YNiPt (Imma); r²SCAN; plasma frequency ω_p 3.27 eV; rms band velocity at the Fermi level 4.03 ×10⁵ m/s; resistivity–mean free path product (ρλ) 19.4 ×10⁻¹⁶ Ω m²; smallest principal plasma frequency 3.22 eV; largest principal plasma frequency 3.33 eV; resistivity–mean free path product along the best axis 18.1 ×10⁻¹⁶ Ω m²
TaNbCo₄ (F-43m, no. 216); r²SCAN; plasma frequency ω_p 2.96 eV; rms band velocity at the Fermi level 2.67 ×10⁵ m/s; resistivity–mean free path product (ρλ) 16.5 ×10⁻¹⁶ Ω m²; current spin polarisation P 16 %
NbNi₆Ga (P-6m2, no. 187); r²SCAN; plasma frequency ω_p 2.14 eV; rms band velocity at the Fermi level 2.07 ×10⁵ m/s; resistivity–mean free path product (ρλ) 24.9 ×10⁻¹⁶ Ω m²; smallest principal plasma frequency 1.80 eV; largest principal plasma frequency 2.71 eV; resistivity–mean free path product along the best axis 13.7 ×10⁻¹⁶ Ω m²
Mn4GaC2 (Cmcm); r²SCAN; plasma frequency ω_p 3.05 eV; rms band velocity at the Fermi level 3.22 ×10⁵ m/s; resistivity–mean free path product (ρλ) 18.4 ×10⁻¹⁶ Ω m²; smallest principal plasma frequency 2.70 eV; largest principal plasma frequency 3.46 eV; resistivity–mean free path product along the best axis 14.7 ×10⁻¹⁶ Ω m²
Sc₂MnSi₃ (P6₃/mmc, no. 194); r²SCAN; plasma frequency ω_p 2.76 eV; rms band velocity at the Fermi level 3.26 ×10⁵ m/s; resistivity–mean free path product (ρλ) 22.4 ×10⁻¹⁶ Ω m²; smallest principal plasma frequency 2.59 eV; largest principal plasma frequency 3.08 eV; resistivity–mean free path product along the best axis 17.6 ×10⁻¹⁶ Ω m²
V₂WSi₂ (P4/mbm, no. 127); r²SCAN; plasma frequency ω_p 3.78 eV; rms band velocity at the Fermi level 3.30 ×10⁵ m/s; resistivity–mean free path product (ρλ) 12.2 ×10⁻¹⁶ Ω m²; smallest principal plasma frequency 3.05 eV; largest principal plasma frequency 4.09 eV; resistivity–mean free path product along the best axis 10.3 ×10⁻¹⁶ Ω m²
YNiB₄ (Pbam, no. 55); r²SCAN; plasma frequency ω_p 3.16 eV; rms band velocity at the Fermi level 3.63 ×10⁵ m/s; resistivity–mean free path product (ρλ) 18.9 ×10⁻¹⁶ Ω m²; smallest principal plasma frequency 2.19 eV; largest principal plasma frequency 4.07 eV; resistivity–mean free path product along the best axis 11.9 ×10⁻¹⁶ Ω m²
PtAgB (R-3m, no. 166); r²SCAN; plasma frequency ω_p 3.56 eV; rms band velocity at the Fermi level 7.44 ×10⁵ m/s; resistivity–mean free path product (ρλ) 34.8 ×10⁻¹⁶ Ω m²; smallest principal plasma frequency 2.86 eV; largest principal plasma frequency 3.87 eV; resistivity–mean free path product along the best axis 30.9 ×10⁻¹⁶ Ω m²
LaMg₉Ni₃ (C2/m, no. 12); r²SCAN; plasma frequency ω_p 3.38 eV; rms band velocity at the Fermi level 4.10 ×10⁵ m/s; resistivity–mean free path product (ρλ) 18.8 ×10⁻¹⁶ Ω m²; smallest principal plasma frequency 3.05 eV; largest principal plasma frequency 3.89 eV; resistivity–mean free path product along the best axis 15.3 ×10⁻¹⁶ Ω m²
MgCu₅ (Cmmm, no. 65); r²SCAN; plasma frequency ω_p 8.25 eV; rms band velocity at the Fermi level 10.5 ×10⁵ m/s; resistivity–mean free path product (ρλ) 7.76 ×10⁻¹⁶ Ω m²; smallest principal plasma frequency 8.05 eV; largest principal plasma frequency 8.43 eV; resistivity–mean free path product along the best axis 7.52 ×10⁻¹⁶ Ω m²
MgZn₁₂ (I4/mmm, no. 139); r²SCAN; plasma frequency ω_p 6.65 eV; rms band velocity at the Fermi level 9.95 ×10⁵ m/s; resistivity–mean free path product (ρλ) 11.8 ×10⁻¹⁶ Ω m²; smallest principal plasma frequency 6.29 eV; largest principal plasma frequency 7.33 eV; resistivity–mean free path product along the best axis 10.7 ×10⁻¹⁶ Ω m²
SrPd₂As₂ (P4/nmm, no. 129); r²SCAN; plasma frequency ω_p 4.05 eV; rms band velocity at the Fermi level 5.18 ×10⁵ m/s; resistivity–mean free path product (ρλ) 17.6 ×10⁻¹⁶ Ω m²; smallest principal plasma frequency 2.18 eV; largest principal plasma frequency 4.72 eV; resistivity–mean free path product along the best axis 13.2 ×10⁻¹⁶ Ω m²
Pd₇Cu₄Sn (P-3m1, no. 164); r²SCAN; plasma frequency ω_p 5.13 eV; rms band velocity at the Fermi level 6.05 ×10⁵ m/s; resistivity–mean free path product (ρλ) 12.0 ×10⁻¹⁶ Ω m²; smallest principal plasma frequency 4.91 eV; largest principal plasma frequency 5.55 eV; resistivity–mean free path product along the best axis 11.4 ×10⁻¹⁶ Ω m²
Sr₂Cu₄GaGe₃ (P-4m2, no. 115); r²SCAN; plasma frequency ω_p 5.40 eV; rms band velocity at the Fermi level 7.18 ×10⁵ m/s; resistivity–mean free path product (ρλ) 12.5 ×10⁻¹⁶ Ω m²; smallest principal plasma frequency 4.57 eV; largest principal plasma frequency 5.77 eV; resistivity–mean free path product along the best axis 10.9 ×10⁻¹⁶ Ω m²
Nd₃Ni₁₃B₂ (P6/mmm, no. 191); r²SCAN; plasma frequency ω_p 2.43 eV; rms band velocity at the Fermi level 2.42 ×10⁵ m/s; resistivity–mean free path product (ρλ) 21.9 ×10⁻¹⁶ Ω m²; smallest principal plasma frequency 2.34 eV; largest principal plasma frequency 2.48 eV; resistivity–mean free path product along the best axis 21.1 ×10⁻¹⁶ Ω m²
Th₂Re₂Si₂C (C2/m, no. 12); r²SCAN; plasma frequency ω_p 1.64 eV; rms band velocity at the Fermi level 2.66 ×10⁵ m/s; resistivity–mean free path product (ρλ) 54.1 ×10⁻¹⁶ Ω m²; smallest principal plasma frequency 1.45 eV; largest principal plasma frequency 1.97 eV; resistivity–mean free path product along the best axis 37.2 ×10⁻¹⁶ Ω m²